Calculations on B₄Co₂Ta [Immm, No. 71] with r2SCAN yield an average volume per atom of 8.3 Å³ per atom.